DFT results

We ran DFT (r2SCAN) on orthorhombic LaCu4Al (Cmmm) and found that its formation energy per atom is -0.28 eV atom⁻¹. We ran DFT (r2SCAN) on the (111) surface of SrRh2B2 (Fddd) and found that its specific surface energy is 1.22 J/m^2. When the GaInAs2 structure under an imposed strain of +1.7% is calculated with DFT (PBEsol), the formation energy relative to the binaries is 20.0 meV per atom. We ran hybrid DFT (HSE06) on monoclinic TlCu4Ga3Cl16 (Cc) and found that its computed band gap with SOC is 1.86 eV.